{"formula": "MnP-type PdSn", "xc": "DFT-PBEsol", "density of states within about 0.2 eV of the Fermi level [states/eV per atom]": 0.238}
{"formula": "PdO2", "sg": "P63mc", "case": "+0.5% biaxial strain in the (0001) plane", "xc": "r²SCAN+D3(BJ)", "volume [Å³ per atom]": 11.4}
{"formula": "Cd2SnGeP4", "sg": "I-4", "xc": "DFT-PBEsol", "elastic Debye temperature [K]": 306.1}
{"formula": "Al5PAsSb3", "sg": "Imm2", "xc": "DFT-r2SCAN", "mean electron mass [electron masses]": 0.40}
{"formula": "CuBiO2", "sg": "C2/m", "xc": "revPBE0", "theoretical smallest direct gap [eV]": 3.536}
{"formula": "CdZn2SSe2", "sg": "Cm", "case": "+2% uniaxial strain along [100]", "xc": "Stillinger-Weber (force field)", "energy relative to the unstrained cell [meV/atom]": 2.741, "uniaxial stress, positive in tension [GPa]": 1.923}
{"formula": "LaPtSi", "sg": "I4_1md", "case": "-0.5% biaxial strain in the (001) plane", "xc": "DFT-HSE06", "density of states within about 0.2 eV of the Fermi level [states/eV per atom]": 0.470, "energy relative to the unstrained cell [meV/atom]": 0.490, "mean in-plane stress, positive in tension [GPa]": -0.794}
{"formula": "Ti3GaN", "sg": "P4/mbm", "xc": "PET-OMat-S (machine-learned potential)", "shear modulus (Hill average) [GPa]": 59.08, "Young's modulus (Hill average) [GPa]": 157.4, "elastic constant C11 [GPa]": 261.0, "elastic constant C12 [GPa]": 93.94, "elastic constant C13 [GPa]": 117.8, "elastic constant C33 [GPa]": 226.8}
{"formula": "Co3Si", "sg": "P6_3/mmc", "case": "-1.2% uniaxial strain along [0001]", "xc": "PET-MAD-S 1.6 (machine-learned potential)", "volume [Å³ per atom]": 10.1}
{"formula": "Ti2CoAl3", "sg": "R-3m", "xc": "EAM (force field)", "remark": "doubtful: it relaxed to a cell whose proportions differ from the given one's by over 8%; without LO-TO splitting", "top optical phonon [cm⁻¹]": 441}
{"formula": "WVSiGe3", "sg": "Amm2", "xc": "SCAN", "density of states within about 0.2 eV of the Fermi level [states/eV per atom]": 0.344}
{"formula": "MnSnNi10", "sg": "C2/m", "xc": "SOGGA", "net moment [μB per atom]": 0.58}
{"formula": "NaCl-type strontium monoxide", "case": "+2.25% uniaxial strain along [001]", "xc": "DFT-r2SCAN", "energy relative to the unstrained cell [meV/atom]": 3.923, "uniaxial stress, positive in tension [GPa]": 3.238}
{"formula": "TiSiC2", "sg": "Pmn2_1", "xc": "DFT-r2SCAN", "remark": "doubtful", "hole mass (harmonic mean over directions) [m_e]": 1.457}
{"formula": "La2Mn2O3S2", "sg": "I4/mmm", "xc": "DFT-PBEsol", "remark": "not the ground state", "density of states within about 0.2 eV of the Fermi level [states/eV per atom]": 0.399, "spin polarisation near the Fermi level [%]": -26.50, "shear modulus (Hill average) [GPa]": 29.22, "Young's modulus (Hill average) [GPa]": 78.09, "elastic constant C11 [GPa]": 164.3, "elastic constant C12 [GPa]": 57.98}
{"formula": "K4H2ClBr", "sg": "P2/m", "case": "-1.5% biaxial strain in the (001) plane", "xc": "DFT-PBEsol", "theoretical band gap [eV]": 3.52}